DFT results

Calculations on Mn-site Fe in Al2CoIr2MnTi2 [P-4m2] (substituted fraction x = 1/4) with DFT (r2SCAN) (remark: doubtful) yield a near-Fermi-level density of states (DOS, window half-width ≈ 0.4 eV) of 0.283 states/eV per atom, a spin polarization P close to the Fermi level of 79.71 %, a total spin moment per cell of 1.007 μ_B and a largest local magnetic moment (spin contribution) of 1.718 μ_B.
With vdW-DF-cx, we obtain for Cu substituting for Co in TaCoAl5 [P4/mmm] (1 in 4) a near-Fermi-level density of states (DOS, window half-width ≈ 0.4 eV) of 0.482 states/eV per atom.
Calculations on a neutral Ca-on-Sn antisite (next to 8 Ca and 2 Sn) in Ca4MgSn3 [C2/c] (32-atom cell) with HSE03 (remark: doubtful) yield a near-Fermi-level density of states (DOS, window half-width ≈ 0.4 eV) of 0.181 states/eV per atom.
With r2SCAN+rVV10, we obtain for a neutral In-on-Co antisite in In2CuCo [P4/mmm] (32-atom supercell) a near-Fermi-level density of states (DOS, window half-width ≈ 0.4 eV) of 0.326 states/eV per atom, a spin polarization P close to the Fermi level of 0.88 %, a total spin moment per cell of 1.119 μ_B and a largest local magnetic moment (spin contribution) of 1.097 μ_B.
With optB86b-vdW, we obtain for AlPt2Y [R-3m] a near-Fermi-level density of states (DOS, window half-width ≈ 0.4 eV) of 0.475 states/eV per atom.
With HSE12s, we obtain for a neutral interstitial O atom in Pt3CaB [P-6m2] (30-atom supercell) a near-Fermi-level density of states (DOS, window half-width ≈ 0.4 eV) of 0.218 states/eV per atom.
Calculations on Sc-site Y in Al2Sc [P6_3/mmc] (substituted fraction x = 1/12) with DFT (PBEsol) yield a near-Fermi-level density of states (DOS, window half-width ≈ 0.4 eV) of 0.596 states/eV per atom.
With SOGGA11, we obtain for AlNbHf2 [Cmcm] a near-Fermi-level density of states (DOS, window half-width ≈ 0.4 eV) of 0.935 states/eV per atom.